compound  symmetry  case  functional  remark  total spin moment per cell [Bohr magnetons]  maximum atom-resolved spin moment [Bohr magnetons]
GaF3  R-3c  neutral Cu interstitial, 32-atom cell  r2SCAN  doubtful  0.403  0.010